{"formula": "nickel atom replacing rhodium at the Σ3 [1-10](112) symmetric tilt grain boundary in RhAl of CsCl type", "case": "most open Rh substitutional site, solute coverage 1/0.87 nm⁻²", "xc": "r2SCAN", "remark": "not checked against measurements", "solute segregation energy, referenced to a substitutional site in bulk RhAl (negative values favour segregation) [eV]": -0.03}
{"formula": "ZrB2", "sg": "#191", "case": "V_B–O complex, O 1-fold coordinated to B, vacancy creation included, O from H2O precursor giving off H2, B removed to its elemental phase", "xc": "PBEsol on rescaled r2SCAN geometries", "remark": "not checked against measurements", "dissolution energy neglecting zero-point vibrations [eV]": 4.11, "energy of solution corrected for zero-point vibrations using r2SCAN frequencies [eV]": 3.90}